Task: estimate the r2SCAN result for an O atom (neighbours Ga at 1.87 Å (which has 4 O), Ga at 1.92 Å (5 O), In at 2.09 Å (5 O); 2.91 Å from the defect) at an O vacancy (charge 0; the missing O was bonded to 2 In and 1 Ga; nearest metals In at 1.4 Å, Ga at 1.7 Å, In at 2.2 Å, Ga at 3.7 Å and Ga at 3.7 Å) in InGaZnO4 in the amorphous phase (remark: such values missed their lab check; a learned potential made the glass).
Answer: ¹⁷O C_Q 4.36 MHz and EFG tensor asymmetry 0.20